DFT results

Mo3Sb7 (Im-3m), Pb substituting for Sb (7-fold site), 1 in 28 by DFT (PBE) (remark: doubtful) → DOS near E$_{F}$ (about ±0.4 eV) 0.753 states/eV per atom
hexagonal Rb$_{3}$As (P6$_{3}$/mmc) by DFT (PBE) (remark: doubtful) → DOS near E$_{F}$ (about ±0.4 eV) 0.147 states/eV per atom
monoclinic Zr$_{5}$CN$_{4}$ (C2/m), neutral vacancy on the Zr sublattice ($\mathrm{V_{Zr}}$) (next to 6 N), 30-atom cell by optB88-vdW → DOS near E$_{F}$ (about ±0.4 eV) 0.246 states/eV per atom
monoclinic TaNbC$_{2}$ (C2/m) by r2SCAN+SOC → DOS near E$_{F}$ (about ±0.4 eV) 0.333 states/eV per atom
trigonal NbMoW (P$\bar{3}$m1) by SCAN → DOS near E$_{F}$ (about ±0.4 eV) 0.503 states/eV per atom
cubic Laves phase ScIr$_{2}$, Gd-on-Sc substitution ($\mathrm{Gd_{Sc}}$), 1 in 8 by DFT (PBEsol) → DOS near E$_{F}$ (about ±0.4 eV) 0.768 states/eV per atom, spin polarization near the Fermi level -0.42 %, net magnetic moment of the simulation cell (spin only) 7.029 μB, maximum local spin moment 6.782 μB
hexagonal Ru$_{4}$Rh (P6$_{3}$/mmc), Pt-on-Rh substitution ($\mathrm{Pt_{Rh}}$), 25% Pt by r2SCAN meta-GGA → DOS near E$_{F}$ (about ±0.4 eV) 0.934 states/eV per atom
SbIn2As3 (P-6m2) by RPBE → DOS near E$_{F}$ (about ±0.4 eV) 0.388 states/eV per atom
Ta2W3N5 (P-6m2), C substituting for N (next to 6 Ta), 20% C by r2SCAN meta-GGA → DOS near E$_{F}$ (about ±0.4 eV) 0.384 states/eV per atom
orthorhombic IrPtSi$_{2}$ (Pmn2$_{1}$), Ru-on-Ir substitution ($\mathrm{Ru_{Ir}}$), 12.5% Ru by DFT (PBE) (remark: doubtful: the average over energy may be far from the value at the Fermi level itself, and can even change the other way) → DOS near E$_{F}$ (about ±0.4 eV) 0.172 states/eV per atom
tetragonal Ti$_{2}$Nb$_{2}$CN$_{3}$ (I4/mmm) by DFT-LDA → DOS near E$_{F}$ (about ±0.4 eV) 0.411 states/eV per atom, mixing energy relative to TiNbN$_{2}$ and TiNbC$_{2}$ in the P4/mmm structure -26.15 meV/atom
trigonal Ti$_{2}$HfCN$_{2}$ (P3m1) by LDA+SOC → DOS near E$_{F}$ (about ±0.4 eV) 0.351 states/eV per atom
hexagonal NbWSe$_{4}$ (P$\bar{6}$m2), neutral interstitial H atom ($\mathrm{H_{i}}$), 24-atom cell by GFN1-xTB (tight binding) → DOS near E$_{F}$ (about ±0.4 eV) 0.406 states/eV per atom
ThSc3As4 (Pm-3m) by TPSS → DOS near E$_{F}$ (about ±0.4 eV) 0.297 states/eV per atom
rhombohedral CuZn (R$\bar{3}$m), Al-on-Zn substitution ($\mathrm{Al_{Zn}}$), 1 in 16 by DFT (PBEsol) → DOS near E$_{F}$ (about ±0.4 eV) 0.267 states/eV per atom
In2NP (R3m), C substituting for N, 1 in 7 by r2SCAN meta-GGA → DOS near E$_{F}$ (about ±0.4 eV) 0.130 states/eV per atom